First-principles data

crystal & symmetry & functional & result \\
\hline
CaMg2Hg & Cmcm & r²SCAN, from the optical spectrum & ħω_p (Drude) 4.91 eV \\
MgSn2WO6 & R3m & HSE06 & magnetic moment 0.0 μB/atom \\
TlPtAs & P2$_{1}$3 & r2SCAN & formation energy -0.2 eV/atom \\
K4CO4 & I-4 & r2SCAN & magnetic moment 0.0 μB/atom \\
cattierite (cobalt disulfide) & - & r2SCAN & attenuation length at a wavelength of 30.4 nm from time-dependent DFT 48.6 nm; attenuation length at a wavelength of 58.4 nm from time-dependent DFT 7.5 nm; TD-DFT reflectivity R at λ = 30.4 nm 0.54 %; TD-DFT reflectivity R at λ = 58.4 nm 32.1 %; 1/e absorption depth at 30.4 nm normalised to that at 58.4 nm 6.5 \\
calcium cyanamide & R$\bar{3}$m & r2SCAN & high-frequency dielectric constant 3.20; frequency of the softest optical mode at the Brillouin-zone center 249 cm^-1; top of the phonon spectrum at Γ with the LO–TO correction applied 2221 cm^-1; average frequency ω$_{avg}$ of the polar lattice vibrations 276 cm^-1 \\
Mg$_{2}$La & P6$_{3}$/mmc & PBEsol & ρ(300 K) for 8 nm × 8 nm wire 207.1 μΩ cm \\
Li$_{2}$WO$_{4}$·H$_{2}$O & P2$_{1}$ & r2SCAN & average volume per atom 12 Å3/atom \\